Compound & Symmetry & Case & Method & Remark & Calculated smallest valence-to-conduction band gap at the same k-point [eV] & measured \\
\hline
rhombohedral SbRhF$_{6}$ & R$\bar{3}$ & - & HSE06 & doubtful: it relaxed to a cell whose proportions differ from the given one's by over 8% & 3.526 & - \\
Ca2LaNbO6 & R3 & at 8 GPa & RS-DDH & - & 6.149 & - \\
SiGeCl4 & Pmn21 & - & HSE06+D3 & - & 2.946 & - \\
tetragonal InGa$_{2}$AlAs$_{4}$ & P$\bar{4}$2m & - & PBEsol & - & 0.427 & - \\
tetragonal HgAl$_{2}$Te$_{4}$ & P$\bar{4}$2m & - & evGW0@PBEsol & - & 1.572 & - \\
Ga2AlPAs2 & I-4m2 & +1.6% biaxial strain in the (001) plane, other dimensions held & HSE06 & - & 1.929 & - \\
tetragonal Ca$_{2}$LaAgF$_{8}$ & I4/mmm & - & r2SCAN & - & 4.128 & - \\
rhombohedral InAl$_{4}$P$_{5}$ & R3m & at 3 GPa & PBEsol+D3 & - & 2.045 & - \\
SnNb2O6 & C2/c & - & DD-PBE0 & - & 2.819 & - \\
tetragonal AgIn$_{4}$AlSe$_{8}$ & P$\bar{4}$2m & - & HSE06 & - & 1.514 & - \\
rhombohedral TlAsF$_{6}$ & R$\bar{3}$ & +3% biaxial strain in the (11-20) plane, other dimensions held & r²SCANh & - & 6.517 & - \\
tetragonal CdHg$_{2}$ZnTe$_{4}$ & P$\bar{4}$m2 & +1% biaxial strain in the (110) plane & PBEsol+D3 & doubtful: the gap is so narrow that the bands may be crossed or inverted & 0.050 & - \\
wurtzite ZnSe & - & - & PBEsol+D3 & - & 1.433 & band gap 2.83 eV (wurtzite, 300 K, direct) \\
rock-salt SrO & Fm$\bar{3}$m & -2.4% biaxial strain in the (110) plane & HSE06 & - & 4.764 & unstrained SrO (NaCl type, Fm-3m): smallest direct gap 5.79 eV (single crystal, 2 K, direct gap at X point) \\
tetragonal Na$_{2}$Mg$_{2}$AsSb & P4mm & - & HSE06 & - & 1.396 & - \\
orthorhombic Al$_{2}$BN$_{2}$P & Imm2 & - & SCAN & - & 1.832 & - \\